Simulation summary

Calculations on LaAu4InAl2 in R-3m with r2SCAN yield a La 5d PDOS at E<sub>F</sub> (states/eV/La atom) of 0.52, a La 4f PDOS at E<sub>F</sub> (states/eV/La atom) of 0.080, an Au 5d PDOS at E<sub>F</sub> (states/eV/Au atom) of 0.063, an In 5s PDOS at E<sub>F</sub> (states/eV/In atom) of 0.057, an In 5p PDOS at E<sub>F</sub> (states/eV/In atom) of 0.33 and an Al 3p PDOS at E<sub>F</sub> (states/eV/Al atom) of 0.36.